First-principles data

| compound | system | theory | remark | lg(k/s⁻¹) at 200 °C | lg(k/s⁻¹) at 300 °C | lg(k/s⁻¹) at 400 °C |
|---|---|---|---|---|---|---|
| inward diffusion of H at the Si-terminated tetragonal MoSi2(112) surface | 1.2 H atoms/nm², from its most stable site on the surface to that up to 2.15 Å deep, no tunneling | rev-vdW-DF2 + harmonic transition-state theory | not checked against measurements | -4.7 | -1.6 | 0.6 |